Q: What does PET-OMAD-S (machine-learned potential) give for tetragonal NbCu$_{2}$Ag (P4/mmm)?
A: The C$_{44}$ is 81.77 GPa, the ν (Hill average) is 0.357, the longitudinal wave speed c$_{L}$ in a polycrystal is 4.566 km s⁻¹, the shear sound speed (polycrystalline) is 2.154 km s⁻¹ and the Debye temperature Θ$_{D}$ from the average sound velocity is 297.4 K.

Q: What does PET-OMat-S (machine-learned potential) give for tetragonal ZnHgSnGeP$_{4}$ (I-4)?
A: The C$_{44}$ is 47.47 GPa, the highest Gamma-point phonon wavenumber of the calculated cell is 357.9 1/cm, the alloy formation enthalpy from the I-4 parent compounds Hg$_{2}$SnGeP$_{4}$ and Zn$_{2}$SnGeP$_{4}$ is 0.067 meV per atom, the ν (Hill average) is 0.262, the longitudinal wave speed c$_{L}$ in a polycrystal is 4.629 km s⁻¹ and the shear sound speed (polycrystalline) is 2.631 km s⁻¹.

Task: estimate the MACE-MPA-0 (machine-learned potential) result for tetragonal FeNiSi$_{2}$ (P4/mmm).
Answer: C$_{44}$ 94.44 GPa, ν (Hill average) 0.359, longitudinal wave speed c$_{L}$ in a polycrystal 7.343 km s⁻¹, shear sound speed (polycrystalline) 3.442 km s⁻¹ and Debye temperature Θ$_{D}$ from the average sound velocity 525.2 K

Task: estimate the Stillinger-Weber (force field) result for Hg2Cd3S2Te3 (R3m).
Answer: C$_{44}$ 19.68 GPa, ν (Hill average) 0.311, longitudinal wave speed c$_{L}$ in a polycrystal 3.429 km s⁻¹, shear sound speed (polycrystalline) 1.794 km s⁻¹ and Debye temperature Θ$_{D}$ from the average sound velocity 192.3 K

Task: estimate the PET-MAD-S 1.6 (machine-learned potential) result for CdAg6Al (P4/mmm).
Answer: C$_{44}$ 39.48 GPa, ν (Hill average) 0.379, longitudinal wave speed c$_{L}$ in a polycrystal 3.429 km s⁻¹, shear sound speed (polycrystalline) 1.513 km s⁻¹ and Debye temperature Θ$_{D}$ from the average sound velocity 196.2 K

Q: What does PET-OMat-S (machine-learned potential) give for trigonal Ga$_{3}$AlN$_{2}$P$_{2}$ (P3m1)?
A: The C$_{44}$ is 48.46 GPa, the ν (Hill average) is 0.265, the H$_{V}$ (empirical estimate) is 8.870 GPa, the longitudinal wave speed c$_{L}$ in a polycrystal is 6.543 km s⁻¹, the shear sound speed (polycrystalline) is 3.700 km s⁻¹ and the Debye temperature Θ$_{D}$ from the average sound velocity is 488.5 K.

Q: What does MACE-MPA-0 (machine-learned potential) give for tetragonal Pt$_{4}$Ag$_{6}$LiAu (I4/mmm)?
A: The C$_{44}$ is 50.63 GPa, the ν (Hill average) is 0.341, the longitudinal wave speed c$_{L}$ in a polycrystal is 3.494 km s⁻¹, the shear sound speed (polycrystalline) is 1.716 km s⁻¹ and the Debye temperature Θ$_{D}$ from the average sound velocity is 224.4 K.

Task: estimate the PET-OMat-S (machine-learned potential) result for Sr5Mg (P4/mmm).
Answer: C$_{44}$ 11.24 GPa, ν (Hill average) 0.255, longitudinal wave speed c$_{L}$ in a polycrystal 2.988 km s⁻¹, shear sound speed (polycrystalline) 1.714 km s⁻¹ and Debye temperature Θ$_{D}$ from the average sound velocity 155.0 K

Task: estimate the PET-MAD-S 1.6+D3(BJ) (machine-learned potential) result for trigonal In$_{3}$GaAl$_{2}$P$_{6}$ (P3m1).
Answer: C$_{44}$ 30.53 GPa, ν (Hill average) 0.284, H$_{V}$ (empirical estimate) 5.667 GPa, longitudinal wave speed c$_{L}$ in a polycrystal 5.590 km s⁻¹, shear sound speed (polycrystalline) 3.068 km s⁻¹ and Debye temperature Θ$_{D}$ from the average sound velocity 359.7 K

Task: estimate the PET-OMAD-S (machine-learned potential) result for rhombohedral V$_{4}$Mo (R-3m).
Answer: C$_{44}$ 44.28 GPa, ν (Hill average) 0.428, longitudinal wave speed c$_{L}$ in a polycrystal 5.399 km s⁻¹, shear sound speed (polycrystalline) 1.909 km s⁻¹ and Debye temperature Θ$_{D}$ from the average sound velocity 272.1 K

Q: What does SevenNet-l3i5 (machine-learned potential) give for Ta4NbN5 (P-6m2)?
A: The C$_{44}$ is 187.4 GPa, the ν (Hill average) is 0.254, the longitudinal wave speed c$_{L}$ in a polycrystal is 6.640 km s⁻¹, the shear sound speed (polycrystalline) is 3.813 km s⁻¹ and the Debye temperature Θ$_{D}$ from the average sound velocity is 567.4 K.

Q: What does PET-OMAD-S (machine-learned potential) give for tetragonal GeSi$_{4}$C$_{4}$Sn (I-4)?
A: The C$_{44}$ is 148.0 GPa, the ν (Hill average) is 0.204, the H$_{V}$ (empirical estimate) is 17.61 GPa, the longitudinal wave speed c$_{L}$ in a polycrystal is 8.379 km s⁻¹, the shear sound speed (polycrystalline) is 5.106 km s⁻¹ and the Debye temperature Θ$_{D}$ from the average sound velocity is 713.1 K.

Q: What does DFT-PBEsol give for rhombohedral Hg$_{7}$SeTe$_{6}$ (R3m)?
A: The C$_{44}$ is 12.10 GPa, the ν (Hill average) is 0.354, the longitudinal wave speed c$_{L}$ in a polycrystal is 2.784 km s⁻¹, the shear sound speed (polycrystalline) is 1.324 km s⁻¹ and the Debye temperature Θ$_{D}$ from the average sound velocity is 137.3 K.

Q: What does SevenNet-0 (machine-learned potential) give for rhombohedral KGaC$_{2}$O$_{6}$ (R-3)?
A: The C$_{44}$ is 15.76 GPa, the ν (Hill average) is 0.274, the longitudinal wave speed c$_{L}$ in a polycrystal is 5.287 km s⁻¹, the shear sound speed (polycrystalline) is 2.949 km s⁻¹ and the Debye temperature Θ$_{D}$ from the average sound velocity is 421.9 K.

Task: estimate the PET-OMat-S (machine-learned potential) result for Ca3Li2Zn2P4 (P-3m1).
Answer: C$_{44}$ 39.63 GPa, ν (Hill average) 0.204, longitudinal wave speed c$_{L}$ in a polycrystal 6.099 km s⁻¹, shear sound speed (polycrystalline) 3.720 km s⁻¹ and Debye temperature Θ$_{D}$ from the average sound velocity 455.7 K

Task: estimate the PET-MAD-S 1.6 (machine-learned potential) result for trigonal WAlN$_{2}$ (P3m1).
Answer: C$_{44}$ 106.3 GPa, ν (Hill average) 0.268, longitudinal wave speed c$_{L}$ in a polycrystal 6.865 km s⁻¹, shear sound speed (polycrystalline) 3.865 km s⁻¹ and Debye temperature Θ$_{D}$ from the average sound velocity 575.0 K